Simulation summary

Mg6TiO8 (space group Fm-3m) by DFT (LDA) → harmonic average of the effective mass of holes over crystal directions 1.906 m0, G_VRH 110.5 GPa, E_Hill 267.0 GPa, C11 273.7 GPa, C12 92.17 GPa
CsAg2Cl3 (space group Immm) by DFT-PBEsol → harmonic average of the effective mass of holes over crystal directions 0.938 m0, G_VRH 8.07 GPa, E_Hill 22.17 GPa, polycrystalline Poisson's ratio ν (Hill average) 0.373, longitudinal wave speed c_L in a polycrystal 2.928 km s⁻¹
Cd5ZnS2Te4 (space group P3m1) by r2SCAN+SOC → harmonic average of the effective mass of holes over crystal directions 0.192 m0
NaLiCuPS4 (space group I-4) by TASK (remark: doubtful) → harmonic average of the effective mass of holes over crystal directions 2.039 m0
CuAlSTe (space group I2_12_12_1) by DFT-r2SCAN → harmonic average of the effective mass of holes over crystal directions 0.416 m0
MgHgPb2P4 (space group I-4) by HISS+SOC → harmonic average of the effective mass of holes over crystal directions 0.125 m0
ScWN3 (space group Pm) by rev-vdW-DF2 → harmonic average of the effective mass of holes over crystal directions 0.359 m0
KCdSbBr5Cl (space group P1) by DFT-PBEsol (remark: doubtful) → harmonic average of the effective mass of holes over crystal directions 3.480 m0
Al4AsSb3 (space group P3m1) by DFT-PBEsol (remark: doubtful: the gap is so narrow that the bands may be inverted) → harmonic average of the effective mass of holes over crystal directions 0.210 m0
GeB2ZrS3O3 (space group P1) by r2SCAN+rVV10 → harmonic average of the effective mass of holes over crystal directions 1.732 m0
MgCdHg2SeTe3 (space group Cm) by DFT-r2SCAN → harmonic average of the effective mass of holes over crystal directions 0.171 m0, highest Gamma-point phonon wavenumber of the calculated cell 266.8 1/cm, excess enthalpy over a mechanical mixture of Cm MgCd3SeTe3 and Cm MgHg3SeTe3 -3.413 meV per atom
Al4GaP3Se3 (space group Pmm2) by DFT-PBEsol → harmonic average of the effective mass of holes over crystal directions 0.712 m0, G_VRH 31.29 GPa, E_Hill 79.30 GPa, highest Gamma-point phonon wavenumber of the calculated cell 451.5 1/cm, excess enthalpy over a mechanical mixture of Pmm2 Ga5P3Se3 and Pmm2 Al5P3Se3 -8.608 meV per atom, polycrystalline Poisson's ratio ν (Hill average) 0.267
ZrSiC2 (space group P6_3mc) by DFT-PBEsol → harmonic average of the effective mass of holes over crystal directions 0.203 m0, G_VRH 44.94 GPa, E_Hill 123.7 GPa, C11 276.8 GPa, C12 93.79 GPa
Mg4Zn4S5Se3 (space group P3m1) by DFT-PBEsol → harmonic average of the effective mass of holes over crystal directions 0.449 m0, G_VRH 21.18 GPa, E_Hill 56.99 GPa, C11 93.50 GPa, C12 47.80 GPa
Al4PN3 (space group Pm-3m) by DFT-HSE06 → harmonic average of the effective mass of holes over crystal directions 0.420 m0, G_VRH 166.6 GPa, E_Hill 392.5 GPa, highest Gamma-point phonon wavenumber of the calculated cell 719.2 1/cm, polycrystalline Poisson's ratio ν (Hill average) 0.178, longitudinal wave speed c_L in a polycrystal 10.80 km s⁻¹
HfS2BrCl (space group P1) by HLE17 → harmonic average of the effective mass of holes over crystal directions 3.007 m0
RbKH2Cl4 (space group I422) by DFT (LDA) (remark: doubtful) → harmonic average of the effective mass of holes over crystal directions 1.422 m0
MgHg2Te3 (space group P3m1) by DFT-r2SCAN (remark: doubtful: the gap is so narrow that the bands may be inverted) → harmonic average of the effective mass of holes over crystal directions 0.068 m0
Ti4Pt4SnSi3 (space group I-42m) by DFT-r2SCAN → harmonic average of the effective mass of holes over crystal directions 0.699 m0
Cs2LiRhCl6 (space group P-3m1) by DFT-PBEsol (remark: doubtful) → harmonic average of the effective mass of holes over crystal directions 2.979 m0
MgY2Te4 (space group R-3m) by r2SCAN+D3(BJ) → harmonic average of the effective mass of holes over crystal directions 0.626 m0
Rb3Ag3Sb2 (space group R-3m) by DFT-r2SCAN → harmonic average of the effective mass of holes over crystal directions 0.704 m0
Mg2Pb3S4Se (space group R3m) by DFT-PBEsol → harmonic average of the effective mass of holes over crystal directions 0.759 m0
Al2C3N6 (space group R-3c) by MS-PBEl → harmonic average of the effective mass of holes over crystal directions 1.297 m0
Sc2Zr2O7 (space group Fd-3m) by DFT-PBEsol (remark: doubtful) → harmonic average of the effective mass of holes over crystal directions 1.101 m0
Au2Al2SeS3 (space group C2) by DFT-r2SCAN → harmonic average of the effective mass of holes over crystal directions 0.724 m0
Al4PAsSb2 (space group P3m1) by DFT-r2SCAN → harmonic average of the effective mass of holes over crystal directions 0.288 m0
Y2LuF3Br6 (space group C2/m) by r2SCAN+rVV10 → harmonic average of the effective mass of holes over crystal directions 1.739 m0, excess enthalpy over a mechanical mixture of Immm YFBr2 and Immm LuFBr2 0.136 meV per atom
Ga4SnSb2Te (space group I-42m) by LMBJ → harmonic average of the effective mass of holes over crystal directions 0.121 m0
Ga2B2AsPSb2 (space group C2) by DFT-PBEsol (remark: doubtful: the gap is so narrow that the bands may be inverted) → harmonic average of the effective mass of holes over crystal directions 0.211 m0
Ca3PBr3 (space group Pm-3m) by DFT-r2SCAN → harmonic average of the effective mass of holes over crystal directions 0.452 m0
RbCsMgCl4 (space group I4mm) by DFT-r2SCAN (remark: doubtful) → harmonic average of the effective mass of holes over crystal directions 2.865 m0